At the r²SCAN level, GaCdNd (space group P6₃mc) shows a heat of formation of -0.60 eV/atom.

According to r²SCAN, Si₂BP (space group I4̄2d) has a heat of formation of -0.20 eV/atom.

At the HSE level, double perovskite OsMgSr₂O₆ shows a heat of formation of -2.24 eV/atom.

According to r²SCAN+rVV10, SrBiBS4 (space group C2/m) has a heat of formation of -1.07 eV/atom.